DFT results

Crystal & Space group & Case & Functional & PBEsol+U+V max. site moment [μB] \\
\hline
rhombohedral CrBr$_{3}$ & - & element: Cr & PBEsol+U+V (U and V by linear response) & 3.14 \\
CrF2 & P21/c & element: Cr & PBEsol+U+V (U and V by linear response) & 3.12 \\
Fe$_{2}$Ba$_{2}$O$_{5}$ & I4/mmm & element: Fe & PBEsol+U+V (U and V by linear response) & 3.58 \\
MgCo4F10 & C2 & element: Co & PBEsol+U+V (U and V by linear response) & 2.64 \\
MnO & P$\bar{6}$m2 & element: Mn & PBEsol+U+V (U and V by linear response) & 4.27 \\
WMoF6 & P4/mmm & element: Mo & PBEsol+U+V (U and V by linear response) & 1.70 \\
Zn2Fe3O6 & C2/m & element: Fe & PBEsol+U+V (U and V by linear response) & 3.90 \\
CoCs$_{2}$O$_{3}$ & Cmcm & element: Co & PBEsol+U+V (U and V by linear response) & 2.78 \\
FeF$_{3}$ & Im$\bar{3}$ & element: Fe & PBEsol+U+V (U and V by linear response) & 3.98 \\
HfFeF$_{6}$ & P$\bar{1}$ & - & PBEsol+U+V (U and V by linear response) & 3.46 \\
WCo$_{2}$Cl$_{7}$ & P2/c & element: W & PBEsol+U+V (U and V by linear response) & 2.68 \\
Mn5O8 & C2/m & element: Mn & PBEsol+U+V (U and V by linear response) & 4.16 \\
Fe$_{2}$O$_{5}$P & C2/c & element: Fe & PBEsol+U+V (U and V by linear response) & 3.94 \\
FeSbO$_{4}$ & I4$_{1}$md & element: Fe & PBEsol+U+V (U and V by linear response) & 3.93 \\
Fe$_{3}$Li$_{5}$O$_{8}$ & C2 & element: Fe & PBEsol+U+V (U and V by linear response) & 3.88 \\
double perovskite Ba2MnMoO6 & Fm-3m & element: Mn & PBEsol+U+V (U and V by linear response) & 4.22 \\
BaCrSi2O6 & P4/mmm & element: Cr & PBEsol+U+V (U and V by linear response) & 2.99 \\
CuCa$_{2}$O$_{2}$Cl$_{2}$ & I4/mmm & element: Cu & PBEsol+U+V (U and V by linear response) & 0.64 \\
VMgO$_{2}$ & R$\bar{3}$m & element: V & PBEsol+U+V (U and V by linear response) & 2.24 \\
FeBe$_{3}$RbF$_{9}$ & P$\bar{6}$ & element: Fe & PBEsol+U+V (U and V by linear response) & 3.46 \\
H$_{3}$OCoBr$_{3}$ & R3c & element: Co & PBEsol+U+V (U and V by linear response) & 2.67 \\
CuFeSe2 & Fmm2 & element: Fe & PBEsol+U+V (U and V by linear response) & 3.55 \\
MnLiO$_{2}$ & P2$_{1}$/c & element: Mn & PBEsol+U+V (U and V by linear response) & 3.42 \\
Li2AlCrO4 & C2/m & - & PBEsol+U+V (U and V by linear response) & 2.46 \\
MnSiF$_{6}$ & P$\bar{3}$1c & element: Mn & PBEsol+U+V (U and V by linear response) & 4.28 \\
RuMnO$_{4}$ & I4$_{1}$md & element: Mn & PBEsol+U+V (U and V by linear response) & 2.77 \\
PtNi$_{2}$Mg$_{4}$O$_{8}$ & I4/mmm & element: Ni & PBEsol+U+V (U and V by linear response) & 1.67 \\
FeCsO$_{2}$ & I$\bar{4}$2d & element: Fe & PBEsol+U+V (U and V by linear response) & 3.58 \\
kutnahorite (CaMnC$_{2}$O$_{6}$) & - & element: Mn & PBEsol+U+V (U and V by linear response) & 4.29 \\
FeS$_{2}$O$_{6}$F$_{2}$ & P$\bar{1}$ & - & PBEsol+U+V (U and V by linear response) & 3.50 \\
VCoSiO$_{5}$ & Cc & element: V & PBEsol+U+V (U and V by linear response) & 2.59 \\
VMnO$_{3}$ & P$\bar{1}$ & element: V & PBEsol+U+V (U and V by linear response) & 4.12 \\